Compound; Case; Method; Remark; Result
SiOₓ (amorphous, x = 1.5, cell formula Si44O66); one Ar atom; transition-state theory on rev-vdW-DF2 on r²SCAN+rVV10 geometries; "not checked against measurements; the glass is a bond-switching model; uncertain by an order of magnitude or more; a real film may be far more permeable; in some cells the top is approximate, as no saddle converged"; "log10 of the permeability in mol/(m s Pa) (dilute gas, 25 °C, median over 5 cells) -36.8; log10 of the permeability in mol/(m s Pa) (dilute gas, 200 °C, median over 5 cells) -28.5; log10 of the permeability in mol/(m s Pa) (dilute gas, 400 °C, median over 5 cells) -24.2; log10 of the permeability in mol/(m s Pa) (dilute gas, 900 °C, median over 5 cells) -19.9"
decomposition of adsorbed RhCl(PF3)2 to adsorbed RhCl(PF3) and adsorbed PF3 on Rh(111) with 5.1 preadsorbed O atoms per nm²; cell cross-section 1.57 nm^2; rev-vdW-DF2; the barrier may be too high, as the path starts above the reactants' lowest state; "Rh-P distance in the transition state (breaking bond) 3.11 Å; magnitude of the transition state's imaginary frequency (rigid slab) 88 cm-1; net Bader charge on the adsorbate in the transition state -0.04 e; zero-point correction to the forward barrier -0.02 eV"